Calculated properties

## anatase-type ZrO2
r²SCAN results
relative energy (fluorite-type polymorph taken as zero): -7.46 meV/atom

## HfO2 (Pca21, orthorhombic)
GGA-PBEsol results
relative energy (fluorite-type polymorph taken as zero): -52.59 meV/atom